Simulation summary

At the r2SCAN level, Cu replacing Hf in HfO4Zr in P-1 (atomically ordered alloy) (remark: the spin is unsure) shows an unpaired-spin count for q = +3 of 0.0, an unpaired-spin count for q = +1 of 0.0, an unpaired-spin count for q = -2 of 1, an unpaired-spin count for q = -3 of 0.0 and an on-site magnetic moment of Cu in the -2 charge state, integrated over the PAW sphere of 0.65 μ_B. At the r2SCAN level, Mg replacing B in cubic BP shows an unpaired-spin count for q = 0 of 1, an unpaired-spin count for q = -1 of 0.0 and an on-site magnetic moment of Mg in the 0 charge state, integrated over the PAW sphere of 0.03 μ_B. According to r2SCAN, vanadium replacing Hf in HfO2 in Pca2_1 has an unpaired-spin count for q = +1 of 0.0, an unpaired-spin count for q = 0 of 1, an unpaired-spin count for q = -1 of 2, an unpaired-spin count for q = -2 of 3, an on-site magnetic moment of V in the 0 charge state, integrated over the PAW sphere of 1.01 μ_B and an on-site magnetic moment of V in the -1 charge state, integrated over the PAW sphere of 1.85 μ_B. According to r2SCAN, P replacing O in α-quartz O2Si in P3_221 (remark: a lower state may be missing) has an unpaired-spin count for q = +5 of 0.0. At the r2SCAN level, Ce replacing Zr in t-O2Zr shows an unpaired-spin count for q = +2 of 0.0, an unpaired-spin count for q = 0 of 0.0, an unpaired-spin count for q = -1 of 1 and an on-site magnetic moment of Ce in the -1 charge state, integrated over the PAW sphere of 0.91 μ_B. At the r2SCAN+rVV10 level, Ca on In's site in zinc-blende InAs in F-43m shows an unpaired-spin count for q = 0 of 1, an unpaired-spin count for q = -1 of 0.0 and an on-site magnetic moment of Ca in the 0 charge state, integrated over the PAW sphere of 0.03 μ_B. At the r2SCAN level, a Mo interstitial in OZn (remark: the spin is unsure; a lower state may be missing) shows an unpaired-spin count for q = +3 of 3. According to r2SCAN, Ca replacing In in GaInO4Zn in R3m has an unpaired-spin count for q = 0 of 1 and an unpaired-spin count for q = -1 of 0.0.